First-principles data

DFT (r2SCAN) run on YIn7 (space group Fm-3m) finished: V/N = 25.7 Å3/atom
DFT (r2SCAN) run on In2CTe (space group I-42d) finished: lattice contribution to the thermal conductivity along a at 300 K (Boltzmann transport, r2SCAN functional) = 7.54 W m-1 K-1, lattice thermal cond. κ_latt ∥ b (T = 300 K, r2SCAN, Boltzmann eq.) = 7.54 W m-1 K-1, κL,c(300 K) from DFT (r2SCAN) + phonon BTE = 7.24 W m-1 K-1, mean free path above which phonons carry half of the heat at 300 K (Boltzmann transport, r²SCAN) = 120.9 nm, r2SCAN-BTE orientationally averaged lattice thermal conductivity at 300 K in the isotopically pure limit = 7.53 W m-1 K-1, four-phonon (4ph) share of scattering among the phonons responsible for heat transport at 300 K from the Peierls–Boltzmann equation in r2SCAN = 8.4 %
DFT (r2SCAN) run on chalcopyrite GaAlAs2 (space group I-42d) finished: volumetric mass density = 4.49 g cm⁻³, formation energy with respect to competing phases = 4 meV per atom, cohesive energy Ec = 3.57 eV/atom
DFT (r2SCAN) run on GeSeS (space group P21/c) finished: volumetric mass density = 3.70 g cm⁻³, formation energy with respect to competing phases = 8 meV per atom, cohesive energy Ec = 3.47 eV/atom; vs measured: GeSeS (β): density 3.6 g/cm³ (phase obtained by shock compression)
DFT (r2SCAN) run on magnesium mercury telluride MgHgTe2 (space group I-42d), temperature: 300 finished: lattice thermal conductivity along the most conductive direction at 300 K (BTE, r2SCAN) = 0.80 W m-1 K-1, r2SCAN-BTE orientationally averaged lattice thermal conductivity at 300 K in the isotopically pure limit = 0.80 W m-1 K-1, four-phonon (4ph) share of scattering among the phonons responsible for heat transport at 300 K from the Peierls–Boltzmann equation in r2SCAN = 31.4 %, mean free path above which phonons carry half of the heat at 300 K (Boltzmann transport, r²SCAN) = 45.9 nm, lattice contribution to the thermal conductivity along a at 300 K (Boltzmann transport, r2SCAN functional) = 0.79 W m-1 K-1, lattice thermal cond. κ_latt ∥ b (T = 300 K, r2SCAN, Boltzmann eq.) = 0.79 W m-1 K-1
DFT (r2SCAN) run on yttrium aluminum selenide Y3AlSe6 (space group Cmc21) finished: formation enthalpy = -1.89 eV/atom
PBEsol with the coupling to phonons run on intermetallic ScHfSn (space group P63/mmc) finished: electronic heat capacity coefficient γel = 15.96 mJ/(mol K²)
DFT (r2SCAN) run on intermetallic CsAu2In2 (space group C2/m) finished: formation enthalpy = -0.32 eV/atom